First-principles data

formula, space group, case, theory, remark, energy of substitution [eV]
tetragonal La4GeAs2, I-42d, "bismuth substituting for germanium, 1/4 substitution", PET-MAD-S 1.6 (machine-learned potential), -, -0.05
D022 TaAl3, -, "gold substituting for tantalum, 1/9 substitution", DFT (PBEsol), -, 1.36
TiO2-II, Pbcn, "Y substituting for Ti, 1 in 8", r2SCAN meta-GGA, -, 1.86
rhombohedral Nb2Cr3Co, R-3m, "copper substituting for cobalt, 1/4 substitution", r2SCAN meta-GGA, "doubtful: a missing or small moment may come from starting with too little spin, or none", 0.18